Task: estimate the hybrid DFT (HSE06) result for BaSr2UN4 (Fmm2) (temperature: 300).
Answer: highest principal lattice thermal conductivity at room temperature from the Peierls–Boltzmann equation with the HSE06 hybrid functional 5.72 W m-1 K-1, average isotopically pure lattice thermal conductivity at room temperature (BTE, HSE06) 4.05 W m-1 K-1, relative contribution of four-phonon processes to the scattering of heat-carrying modes at room temperature, from the Boltzmann transport equation with HSE06 10.0 %, phonon mean free path at 50% cumulative lattice thermal conductivity at room temperature (BTE, HSE06) 26.2 nm, lattice thermal conductivity along the a axis at room temperature from the Boltzmann transport equation with HSE06 3.34 W m-1 K-1 and κph,b (300 K, HSE06 BTE) 5.72 W m-1 K-1

Q: What does hybrid DFT (HSE06) give for NaGe3P3 (Pmc21)?
A: The highest principal lattice thermal conductivity at room temperature from the Peierls–Boltzmann equation with the HSE06 hybrid functional is 8.77 W m-1 K-1.

Task: estimate the hybrid DFT (HSE06) result for corundum-type Mg4Ta2O9 (temperature: 300).
Answer: highest principal lattice thermal conductivity at room temperature from the Peierls–Boltzmann equation with the HSE06 hybrid functional 7.93 W m-1 K-1, average isotopically pure lattice thermal conductivity at room temperature (BTE, HSE06) 7.26 W m-1 K-1, relative contribution of four-phonon processes to the scattering of heat-carrying modes at room temperature, from the Boltzmann transport equation with HSE06 3.5 %, phonon mean free path at 50% cumulative lattice thermal conductivity at room temperature (BTE, HSE06) 57.5 nm, lattice thermal conductivity along the a axis at room temperature from the Boltzmann transport equation with HSE06 6.86 W m-1 K-1 and κph,b (300 K, HSE06 BTE) 6.86 W m-1 K-1

Task: estimate the hybrid DFT (HSE06) result for Pb2YSbO6 (C2/c) (temperature: 300).
Answer: highest principal lattice thermal conductivity at room temperature from the Peierls–Boltzmann equation with the HSE06 hybrid functional 1.58 W m-1 K-1, average isotopically pure lattice thermal conductivity at room temperature (BTE, HSE06) 1.41 W m-1 K-1, relative contribution of four-phonon processes to the scattering of heat-carrying modes at room temperature, from the Boltzmann transport equation with HSE06 13.8 %, phonon mean free path at 50% cumulative lattice thermal conductivity at room temperature (BTE, HSE06) 8.5 nm, lattice thermal conductivity along the a axis at room temperature from the Boltzmann transport equation with HSE06 1.39 W m-1 K-1 and κph,b (300 K, HSE06 BTE) 1.28 W m-1 K-1